DFT results

According to RPBE on r2SCAN geometries, an added Na atom in a-Ta50Si20N30 (initially placed in the largest voids and relaxed, averaged over sites) (remark: not checked against measurements; a learned potential made the glass) has an E_sol (ref. bulk Na) of 1.25 eV.
At the r2SCAN+rVV10 level, one NH3 molecule in phosphosilicate glass with one P to eight Si (modelled as Si32P4O74) (at one cell's lowest site, centred 2.41 Å from the nearest atom of the undisturbed glass, closest contact H to O 1.80 Å) (remark: not checked against measurements; the glass is a bond-switching model) shows an E_sol (vs. free gas, < 0 if bound) of -0.70 eV and a ZPE term in the dissolution energy of 0.17 eV.
According to RPBE on r2SCAN geometries, the silicon interstitial (Si_i) in ditantalum carbide (P-3m1) (remark: not checked against measurements; it pushes an atom of C off its site) has a dissolution energy of Si, referenced to bulk Si of 3.74 eV.
At the PBEsol on rescaled r2SCAN geometries level, C bound to the Co vacancy in cobalt monosilicide (P213) (C with 2 Co and 4 Si neighbors, incl. Co vacancy formation, μ_C from CH4 with H2 as product, μ_Co from pure Co) (remark: not checked against measurements) shows a dissolution energy neglecting zero-point vibrations of 6.34 eV and an energy of solution corrected for zero-point vibrations using r2SCAN frequencies of 5.79 eV.